First-principles data

Within GGA-PBEsol, CaIn4Bi2 (C2/m, #12) is found to have a mean bond length between the Ca site and its 12 nearest neighbours of 3.422 Å. Within GGA-PBEsol, Ca2CrSbO6 (C2/m, #12) is found to have a mean bond length between the Ca site and its 12 nearest neighbours of 2.745 Å.